Task: estimate the r2SCAN meta-GGA result for Ti3CSbN (P-3m1).
Answer: Ti 3d partial density of states at the Fermi level per eV per Ti atom 0.85, C 2p partial density of states at the Fermi level per eV per C atom 0.078, Sb 5s partial density of states at the Fermi level per eV per Sb atom 0.033, Sb 5p partial density of states at the Fermi level per eV per Sb atom 0.36 and N 2p partial density of states at the Fermi level per eV per N atom 0.12

Q: What does r2SCAN meta-GGA give for L12 Cu₃Ag?
A: The Im ε_inter at ħω = 3 eV is 6.0 and the Im ε_inter at ħω = 5 eV is 4.9.

Task: estimate the r²SCAN+U result for Tl₃Pu₂Br₈ (#12).
Answer: Pu–Br nearest-neighbor distance 2.89 angstrom and Tl–Br nearest-neighbor distance 3.21 angstrom

Q: What does r2SCAN meta-GGA give for LiNd₄AgO₈ (#65)?
A: The density-of-states mass of conduction electrons is 3.2 m₀, the NC (300 K) is 1.4e+20 cm⁻³, the CB1–CB2 separation is 3.99 eV, the effective mass of holes is 2.2 m₀, the density-of-states mass md* for holes is 5.7 m₀ and the VB effective density of states at 300 K is 3.4e+20 cm⁻³.

Task: estimate the r2SCAN meta-GGA result for ScAuSi (#187) (remark: metallic, and in good metals electrons carry most of the heat).
Answer: Pugh's ductility index (B/G) 1.68, speed of longitudinal sound waves 5.14 km s⁻¹, transverse sound velocity 2.96 km s⁻¹, average speed of sound 3.29 km s⁻¹, Debye temperature θD 376 K and κ_min 0.91 W/(m·K)

Q: What does r2SCAN meta-GGA give for Na₅Sn₂ (#166)?
A: The CIELAB lightness is 75, the a* is -3, the b* value is -12 and the C* is 12.

Task: estimate the r²SCAN+rVV10 result for OsCl₄F₂ (#2).
Answer: plasma frequency ωp 1.44 eV, √⟨v_F²⟩ 2.16 ×10⁵ m/s, bulk resistivity × electron mean free path 55.1 ×10⁻¹⁶ Ω m², ωp,min 0.81 eV, largest principal value of ωp 1.88 eV and resistivity–mean free path product along the best axis 33.6 ×10⁻¹⁶ Ω m²

Q: What does r2SCAN meta-GGA give for Ti₄TaAl₃ (#123)?
A: The theoretical fundamental gap including spin–orbit effects is 0.00 eV.